Calculated properties

crystal & case & theory & remark & result \\
\hline
OH/H-terminated Si(100)-(2×1) (one of each per dimer, all OH on the same side of the dimer row) & reaction O-H* + AlCl3 → O-AlCl2* + HCl (first ligand exchange), calculated in a cell of 1.18 square nanometers & RPBE//r2SCAN+rVV10 & not checked against measurements & initial-state adsorption energy ΔE_ads (negative if energetically favourable) -0.79 eV; reaction energy from separated reactants to separated products -0.45 eV; ΔE (separated reactants → adsorbed products, before desorption) -0.51 eV; ΔE for desorption of the volatile product 0.05 eV \\
single-silanol-terminated (101) surface of α-cristobalite SiO2 with a hydroxyl density of 4.9 nm⁻² & etch step (*O)2SiF2 + CH3F(g) → (*O)SiF3 + *OCH3 (CH3F breaking the Si-O back bond; once the site has reacted with 1 HF), computational cell spanning 1.63 nm² in the surface plane & HSE06-D3(BJ)//r2SCAN+rVV10 with a CCSD(T) cluster correction & not checked against measurements & binding energy of the reactant to the surface (negative if bound) -0.42 eV; E(product) − E(separated reactants) -0.26 eV \\